amorphous-phase InGaZnO₄, In atom (neighbours O at 2.04, 2.14, 2.19 and 2.19 Å; nearest metal Zn at 3.13 Å; 1.96 Å from the defect) with the most spin in its sphere at an O vacancy (charge +1; the missing O was bonded to 3 In and 1 Zn; nearest metals Zn at 1.8 Å, In at 2.0 Å, In at 2.3 Å, In at 2.5 Å and Ga at 3.6 Å); LAK on r2SCAN geometries (remark: not checked against measurements; a learned potential made the glass; the isotropic part lacks core polarization; this form is never the stable one in HSE06); ¹¹⁵In Fermi contact hyperfine coupling: 945 MHz; principal ¹¹⁵In hyperfine coupling constant of least magnitude: 897 MHz; middle eigenvalue of the In-115 hyperfine matrix (ordered by magnitude): 898 MHz; largest-magnitude principal value of the ¹¹⁵In hyperfine tensor: 1040 MHz